Computed values

We ran r2SCAN on ZrPdPtAl [F-43m] and found that its atomic volume is 17 Å³ per atom. We ran r2SCAN+rVV10 on Ba₂YBi₂ [Ibam] and found that its atomic volume is 43 Å³ per atom. We ran r2SCAN on Au₆Sn₂Bi [C2/c] and found that its atomic volume is 22 Å³ per atom. We ran r2SCAN on Ca₂IrPtAl₄ [Amm2] and found that its atomic volume is 20 Å³ per atom.